Compound	Space group	Case	Functional	Remark	Result
Sc2Ir3Al9	Cmcm	(100) surface	r²SCAN	-	surface energy 1.8 J/m2
GaPo₄Sn₃Zr₄	P-42m	-	r²SCAN	-	density 8.95 g/cm³; energy above competing phases 18 meV/atom; cohesive energy 4.27 eV/atom; states at Fermi level 0.27 per eV per atom
GeO₅Sc₂	P-1	(010)-oriented surface	r²SCAN	-	ionization energy 6.8 eV
Th₅Y	P-3m1	-	LDA	-	formation energy 0.0 eV/atom
Nb6AgBi	Pm-3	(100) surface	r²SCAN	on the Nb side of (100), with the saddle 0.63 eV below the gas	barrier to splitting gaseous H2O in r2SCAN 0.00 eV
Cu₂GeHgS₂Te₂	Fmm2	-	r²SCAN	-	calculated band gap 0.0 eV
AlIr₂Zn₂	I4/mmm	-	r²SCAN	-	volume 13 Å³/atom
Al₂CFe₆	Fm-3m	(311)-oriented surface	r²SCAN	-	work function 4.4 eV
Al₅As₁₂Ga₄In₃	I-4	-	r²SCAN	-	net magnetic moment 0.0 μB/atom
Co₇Ge₈Nb₈	F-43m	-	r²SCAN	-	volume 16 Å³/atom
B₁₄₄BeO₂₃	Cm	-	r²SCAN	-	density 2.61 g/cm³; energy above competing phases 21 meV/atom; cohesive energy 6.39 eV/atom
Be₃Te₄Zn	P-43m	-	r²SCAN	-	formation energy -0.5 eV/atom
PdAl3	Cmcm	(111) surface	r²SCAN	-	surface energy 1.1 J/m2
GaN₁₁P₆	Cm	-	r2SCAN+rVV10	-	density 3.80 g/cm³; energy above competing phases -35 meV/atom; cohesive energy 4.81 eV/atom
Ge3As2Te6	R3m	-	HSE06	without spin-orbit coupling	calculated band gap 0.1 eV
Co₃Sc₂Si	P6₃/mmc	(10-11)-oriented surface	r²SCAN	-	work function 3.3 eV